First-principles data

[r2SCAN-D4/SMD//B3LYP-D4] aqueous-phase reaction of HF and H3O⁺ with the Si cluster model SiH2(OH)-SiH3 that breaks the Si–Si bond, 3 further explicit waters, etchant at 1 mol/L, its parts already together, associative path (remark: this method missed its lab check; the change with temperature is unreliable): log10 of the Eyring rate constant per bond (s⁻¹) at 80 °C and 1 M preassociated etchant = -3.7
[DLPNO-CCSD(T)/CBS//B3LYP-D4 plus ωB97M-V/SMD solvation] aqueous reaction H3PO4 + Sc(OH)2(NHScCl2(H2O))(H2O) → ScCl2(OP(O)(OH)2)(H2O) + Sc(OH)2(NH2)(H2O), undissociated molecules at 1 mol/L in pure water, no explicit solvent (remark: checked against only a few measurements): Gibbs free energy of reaction at 25 °C = -76.6 kJ/mol
[r2SCAN-D4/SMD//B3LYP-D4 with 12 explicit outer waters] aqueous equilibrium [Ag(C3H2O4)(H2O)]⁻ + C3H2O4²⁻ ⇌ [Ag(C3H2O4)2]³⁻ + H2O, ligand, in any protonation state: malonate (remark: the same calculation in ωB97M-V/SMD missed its lab check; the method's mean absolute error on like measurements is 2.9 log units): binding constant expressed as log10 K at 25 °C = -6.3
[BEEF-vdW on rev-vdW-DF2 geometries] clean NiAl(110) surface, ordered monolayer of the phosphonic acid C10H6F17O3P (R-PO(OH)2 → RPO3* + H2, R = 1H,1H,2H,2H-perfluorodecyl), 3.46 molecules per nm², 2 per cell (remark: this kind of calculation missed its lab check; such changes were mostly too negative): work function change upon coating = 0.31 eV
[r2SCAN molecular dynamics] initially clean TiN(100) with 16.8 H atoms added per nm², recoil ejection of NH3 from the surface, kick along the outward normal to the group NH3 as a whole, which has 1 N-Ti bond to the surface and whose N lies 0.49 Å below the highest atom, 0.71 nm² cell at 0 K, one trajectory after a recoil of 1.636 eV (remark: may be off, as the trajectory didn't conserve energy well): maximum magnitude of the restoring force acting on the outgoing NH3 = 1.20 eV/Å, NH3 displacement along the outward normal at peak force = 0.48 angstrom, outgoing polar angle θ_out of NH3 at the point of escape = 2 degrees, E_∥ of NH3 as it clears the surface = 0.00 eV, KE_rot + KE_vib of NH3 as it clears the surface = 0.04 eV, kinetic energy in the slab upon escape of the NH3 species = 0.04 eV
[HSE06 ΔSCF on r2SCAN+rVV10 geometries] β-Si3N4(10-10) surface with 4.5 NH2 and 4.5 NH groups per nm², surface N atom (bonded to 2 H, and to O of the adsorbate; donating an H bond to N; 0.3 Å above the adsorbate-free surface's top heavy atom) beside reacted O2 (split into O (on Si) and H2NO (with NH2 from the slab, with no bond to the surface)), coverage 0.76 per nm² (remark: its lab check passed, but had no case like this; other products may be lower; less sure, as electrons probably drifted into a level that the hole pulls down): N 1s BE (vs. E_vac of the adsorbate-free surface, one-point calibration to experiment) = 405.69 eV, N 1s binding energy shift relative to the substrate peak = 4.29 eV
[HSE06 hybrid DFT] an interstitial O2 molecule in amorphous In-Zn oxide (In:Zn = 1:1), at a site beside a void where it rests at charge 0 as a triplet O2 molecule, with O bonded to Zn at 2.30 Å, In at 2.46 Å, and O bonded to Zn at 2.47 Å, Fermi level at the conduction band minimum, against O2 gas (remark: a learned potential made the glass; not checked against measurements, and a related check on crystals missed; without dispersion; one site in one model): charged-state formation energy (q = -1) = 1.37 eV
[TASK] interstitial oxygen near the interfaces of SiO2 with the two polar faces of GaN, 0.2 Å into the GaN from interface 1, the Ga face, (0001), of GaN against SiO2, bonded to 4 Ga at charge +2, bonded to 3 Ga at charge -2 (remark: one site in one model; shallow levels aren't counted; includes a wider rearrangement of the stack; the defect moves or rebonds away from this site; its depth differs with its charge): lowest-energy charge state with the Fermi level at the GaN valence band edge = 2 e, q (E_F at GaN CBM) = -2 e
[PBEsol on r2SCAN geometries] NiSi2 (Fm-3m), Li on Ni's site (remark: not checked against measurements): dissolution energy of Li with elemental bulk Li and Ni as reference states = 2.61 eV
[optB86b-vdW on r2SCAN geometries] Ta2C (P-3m1), Fe on Ta's site: Fe site moment, m(Fe) = 1.87 μ_B
[r2SCAN+rVV10] Si(001)-(2×1) surface terminated with hydrogen except at the reaction site, band of the rock of GeH3 bonded to Ge (2 modes per cell) at the reacting site after the step Ge2H6(g) → Ge2H5* + H* (at the two atoms of one dimer (bare Si and bare Si)), 2.4 nm² cell (remark: the product may have lower forms): relative contribution of the named vibration to the band = 67 %
[r2SCAN meta-GGA] Zn0.67Mg0.33O (wurtzite), In content 4.17% of cation sites, compensating cation vacancies 2.08% of cation sites, stress-free, one quasi-random Zn29Mg16In2O48 cell (remark: the same calculation in r2SCAN+rVV10 missed its lab check): ε_xx^∞ (x ⊥ c) = 3.65, ε_∞,∥ = 3.72
[r2SCAN with a full core hole] amorphous multicomponent oxide with In, Ga and Zn cations in a mole ratio of 1:2:1, O atom (neighbours Zn at 1.94 Å (which has 4 O), Ga at 1.99 Å (4 O), In at 2.10 Å (4 O), Zn at 2.11 Å (5 O); 2.41 Å from the defect) at an O vacancy (charge +2; the missing O was bonded to 1 In, 1 Ga and 1 Zn; nearest metals Zn at 2.5 Å, In at 2.8 Å, Ga at 2.9 Å, Ga at 3.2 Å and Zn at 3.3 Å), 1 eV broadening, energy scale calibrated to ZnO's measured peak (remark: not checked against measurements; a learned potential made the glass): maximum cross-section σ_max of the 1st of 2 O K-edge absorption peaks = 1.47 Mb, O K-edge XAS peak cross-section (peak 2 of 2) = 0.65 Mb
[DFT (PBEsol)] Cr at the coincidence interface between Cu(111) and bcc Ta(110), one solute atom per 0.78 nm², matched at 14:10 surface cells, rotated by 10.2°, Ta strained by 3.1% and -2.7% (remark: not checked against measurements; an idealized interface, with no sites tried inside the Ta): lowest segregation energy, referenced to a substitutional site in bulk Cu (negative values favour segregation) = -0.31 eV
[RPBE on r2SCAN geometries] Ta2AlC (P63/mmc, no. 194), diffusion of interstitial Li (remark: not checked against measurements): migration barrier within the (001) plane = 0.59 eV, upper bound on the barrier to 3D long-range migration, E_m = 5.07 eV, transition-state solution energy of Li, highest saddle, vs. elemental bulk Li = 2.18 eV
[r2SCAN meta-GGA] quartz-type GeO2, P_Ge-Al_Ge pair, charge 0, C1 symmetry, local vibrational mode: the 3rd highest of 12, mainly a stretch of O-P (remark: its lab check passed, but had no case like this): harmonic wavenumber shift Δν for ¹⁸O-for-¹⁶O substitution at one oxygen atom 1.55 Å from the defect's phosphorus = -37.6 1/cm
[binary-encounter-Bethe (BEB) theory on G0W0 levels//ωB97X-D3(BJ)] gaseous ZnMe(NC4H8), name: methyl(pyrrolidino)zinc (remark: not checked against measurements): electron energy E_max at peak ionization cross section = 78 eV
[r2SCAN meta-GGA] baddeleyite-type HfO2, V_O-N_O pair, on the O site with 4 Hf neighbours at a mean 2.20 Å and the O site with 3 Hf neighbours at a mean 2.08 Å, net spin 1 μB at charge +2 and 0 μB at charge +1, in a metastable form at charge +2 (remark: one charge is never the lowest (negative U)): ΔQ (+2/+1) = 3.39 amu^½ Å, largest atomic displacement between the +2 and +1 charge states = 0.13 angstrom
[RPBE//rev-vdW-DF2] WOCl4* dissociation to WCl4* + O* on the (112) face of Si-terminated tetragonal WSi2 carrying 4.8 CH3 per nm², 1.24 nm² cell (remark: includes a transfer of charge that depends on the cell, and is probably overstated): forward barrier E_a,fwd, referenced to the adsorbed reactant = 2.35 eV
[r2SCAN+rVV10] hydroxylated α-Al2O3(1-102), with 4.1 terminal OH and 4.1 bridging OH per nm², gain peak (mostly the antisymmetric C-H stretch of CH3 bonded to Si; the higher in wavenumber of 2 such) in the infrared difference spectrum (after less before, reacting groups only, field normal to the surface, 20 cm-1 line width) of the step O-H* + SiMe3(NMe2) → O-SiMe3* + HNMe2, 1.2 nm² cell (remark: such values missed their lab check in r2SCAN+rVV10; the product may have lower forms): vibrational frequency in the harmonic approximation = 3089 1/cm
[r2SCAN meta-GGA] H_O in a-InScO (In:Sc = 5:1), charge +1, with H bonded to In at 2.02 Å, In at 2.18 Å, In at 2.27 Å, and 2.51 Å from the nearest O (remark: a learned potential made the glass; this method's wavenumbers just missed their lab check): frequency of the highest harmonic H mode = 1165 1/cm, QTAIM charge of H = -0.53 e
[harmonic transition-state theory on RPBE//rev-vdW-DF2] elementary step SiH3Cl* → SiH3* + Cl* on the Si-terminated (110) surface of Mo3Si at a preadsorbed Si coverage of 8.9 nm⁻², 1.35 nm² cell (remark: the reactant is unbound in this method, so this means little): log10(k_f/s⁻¹) at 200 °C = 5.1, log10(k_f/s⁻¹) at 300 °C = 6.2, log10(k_f/s⁻¹) at 400 °C = 7.0
[DFT (PBEsol)] C diffusion along the Σ5 (210)[001] symmetric tilt grain boundary in fcc Cu (remark: the same calculation in r2SCAN missed its lab check): activation energy Q for diffusion parallel to [001], incl. any defect formation = 0.65 eV, activation energy Q for diffusion parallel to [1-20], incl. any defect formation = 1.00 eV, activation energy in the easiest direction minus the bulk value = -0.55 eV, E_a,gb(min) − E_a,bulk + ΔE_seg = -1.42 eV
[PBEsol on HSE06 geometries] MgO, Sc_Mg-Ga_Mg pair, charge +1, spin 1/2, about C2v symmetry, nucleus: Sc with 6 O at 2.09 to 2.12 Å, part of the defect, 3.07 Å from the atom with the most spin (remark: not checked against measurements; this charge is never the stable one): nuclear quadrupole coupling constant of ⁴⁵Sc = -7.59 MHz
[r2SCAN meta-GGA] Nb (Im-3m, no. 229), diffusion of interstitial Li (remark: not checked against measurements; too small to resolve in some methods; activation energies built on it missed their lab check): 3D migration barrier = 0.02 eV
[r2SCAN meta-GGA] amorphous In2O3, H atom (of a hydroxyl; nearest O at 1.022 and 1.58 Å; its O has In at 2.11 Å (which has 6 O), In at 2.24 Å (6 O), In at 2.40 Å (5 O)) at interstitial H (charge -1; as a hydroxyl; nearest metals In at 2.4 Å, In at 2.5 Å, In at 2.7 Å, In at 2.9 Å and In at 2.9 Å) (remark: such values missed their lab check, which had only other elements; a learned potential made the glass; it may ionize in a larger cell; metals trap two of the electrons, and in HSE06 such forms are almost never as stable as charge +1; includes a lasting rearrangement of the glass): ²H quadrupole coupling constant C_Q = 0.146 MHz, quadrupole asymmetry parameter η = 0.14
[DD-r2SCAN + one-dimensional multiphonon theory with HSE06 coupling] AlN, As_Al defect, net spin 1 μB at charge +1 and 0 μB at charge 0 (remark: one charge is never the lowest (negative U); one vibration describes it poorly; depends on where the coupling is taken; such values missed their lab check badly, and real capture can be far faster): hole capture cross section by direct multiphonon emission at room temperature for the defect in charge state 0 = 7.8e-23 cm²
[PW6B95-D3(BJ)//ωB97X-D3(BJ)] precursor complex of the gas-phase proton-transfer ligand exchange Co(acac)2 + (CH3)3CNH2 → Co((CH3)3CNH)(acac) + Hacac, quartet; Hacac: acetylacetone (enol), acac: acetylacetonate (remark: not checked against measurements): relative enthalpy at 298 K (vs. separated reactants) = -55.4 kJ/mol
[r2SCAN meta-GGA] amorphous multicomponent oxide with In, Ga and Zn cations in a mole ratio of 3:1:1, O atom (bonded to 1 In and 2 Ga; 2.70 Å from the defect) at an O vacancy with one H 3.9 Å away (charge -1; as H on metal; the missing O was bonded to 2 In and 1 Zn; the metals nearest to the vacant site are Ga at 1.1 Å, Zn at 1.8 Å, Zn at 2.0 Å, In at 3.3 Å and Zn at 3.4 Å) (remark: not checked against measurements; a learned potential made the glass; it may ionize in a larger cell; metals trap two of the electrons, and in HSE06 such forms are almost never as stable as charge +1; without the cell's charged background, about 0.2 eV higher per unit of positive charge; with the core hole its sign may differ): O 1s binding energy shift in the initial-state approximation, relative to the O mean in the pristine film = -0.10 eV, O 1s binding energy shift without final-state effects, relative to the same atom in the absence of the defect = -0.62 eV
[HSE06 on r2SCAN geometries] amorphous In-Zn mixed oxide with a molar In-to-Zn ratio of 2:1, O atom (of those within 4 Å) whose 1s level changes most at an O vacancy holding one H (charge -1; with two electrons trapped on metals) (remark: such values missed their lab check; a learned potential made the glass; most sites may ionize in a larger cell; some sites aren't minima in HSE06; some sites include a lasting rearrangement of the glass; most sites are probably less stable than at charge +1): mean magnitude of the ¹⁷O quadrupolar coupling constant C_Q over 22 sites = 3.46 MHz, ¹⁷O NMR quadrupolar coupling magnitude abs(C_Q), lowest of 22 sites = 1.26 MHz, max abs(C_Q) of ¹⁷O over 22 sites = 5.59 MHz, 1σ scatter of absolute ¹⁷O C_Q values over 22 sites = 1.34 MHz, average absolute ¹⁷O quadrupole coupling constant C_Q for the 4 sites where O is bonded to 2 In and 1 Zn = 4.45 MHz, mean absolute value of C_Q(O-17) over the 6 sites bonded to 3 In = 4.58 MHz
[RPBE on r2SCAN geometries] MoC (P-6m2, no. 187), Au diffusing by the vacancy mechanism, on Mo's site, paired with a vacancy of Mo (remark: not checked against measurements): solute–vacancy binding energy (positive = attractive) = 1.10 eV
[TASK on r2SCAN geometries] BP (F-43m) with Ge on 1.56% of the B sites (6.7×10²⁰ cm⁻³), periodic array of neutral dopants, at the undoped r2SCAN lattice, no spin-orbit coupling (remark: not checked against measurements): number of free electrons donated by each dopant atom = 1